r²SCAN gives CaGa [Cmcm] a phonon-limited resistivity at 300 K of 43 μΩ cm.
PBEsol + SOC predicts that SrPtGe3 [I4mm] has a phonon-limited resistivity at 300 K of 22 μΩ cm.